Simulation summary

At the r2SCAN+rVV10 level, gallium(010) deposited on rutile-type magnesium fluoride (100) (remark: this method failed a lab check: a work of adhesion's change between two substrates) shows a work of separation of 0.26 J/m², a work of adhesion (limited to the metal's work of cohesion) of 0.26 J/m² and a Young–Dupré contact angle of 143 °.